Simulation summary

BH adsorbed on Pt(111), 1.29 nm² surface supercell by optB88-vdW//rev-vdW-DF2 -> average formation energy per adsorbate with respect to BH3 and H2 gases, 0.8 adsorbates/nm² -2.23 eV, average formation energy per adsorbate with respect to BH3 and H2 gases, 2.3 adsorbates/nm² -2.20 eV, average formation energy per adsorbate with respect to BH3 and H2 gases, 4.7 adsorbates/nm² -2.11 eV, average formation energy per adsorbate with respect to BH3 and H2 gases, 7.0 adsorbates/nm² -2.03 eV, average formation energy per adsorbate with respect to BH3 and H2 gases, 9.3 adsorbates/nm² -1.92 eV, average formation energy per adsorbate with respect to BH3 and H2 gases, 11.7 adsorbates/nm² -1.80 eV